We ran r²SCAN on Zr grain-boundary diffusion in fcc Al along the Σ5 (210)[001] symmetric tilt boundary (remark: this method missed its lab check; may depend on the cell's width) and found that its activation energy for migration of the Zr interstitial or interstitialcy along [12̄0] is 1.64 eV.